When CoSnCl6 (space group R-3) is calculated with MN15, the largest atomic spin magnetic moment is 2.643 μ_B.